Q: What does harmonic transition-state theory on rev-vdW-DF2 give for the reaction Si3H8* → SiH3SiH2SiH2* + H* on Si-terminated tetragonal MoSi2(112) precovered with 16.9 Si per nm² (1.24 nm² cell) (remark: this method missed its lab check on clean surfaces' barriers; the surface itself rearranges; the layer rearranges into a lower form than its reference; the layer has a lower arrangement that the search missed; counts from the reactant's rearranged layer)?
A: The log10 of the forward rate constant in s⁻¹ (200 °C) is 6.7, the log10 of the forward rate constant in s⁻¹ (300 °C) is 7.6, the log10 of the forward rate constant in s⁻¹ (400 °C) is 8.2 and the log10 of the backward rate constant in s⁻¹ (300 °C, per site at unit coverages) is -3.0.

Task: estimate the harmonic transition-state theory on rev-vdW-DF2 result for SiHF2* dissociation to SiHF* + F* over the Ru/Si-terminated CsCl-type RuSi(110) slab (remark: this method missed its lab check on barriers).
Answer: log10 of the forward rate constant in s⁻¹ (200 °C) -0.5, log10 of the forward rate constant in s⁻¹ (300 °C) 1.8, log10 of the forward rate constant in s⁻¹ (400 °C) 3.5 and log10 of the backward rate constant in s⁻¹ (300 °C, per site at unit coverages) 9.9